When Nb2Ti2BaO6 (P4/mmm) is calculated with r2SCANh, the formation energy is -2.9 eV/atom.
We ran DD-RSH-CAM with spin-orbit coupling on AlGeTe (R-3m) and found that its theoretical excess of the least direct gap over the band gap by DD-RSH-CAM is 0.00 eV.
When the (010) face of InAu4Sb3 (Cmmm) is calculated with r2SCAN+rVV10, the work function is 4.7 eV.
We ran DFT-r2SCAN on DyNiGa4 (Cmcm) (remark: 4f moments left out) and found that its magnetic moment is 0.0 μB/atom.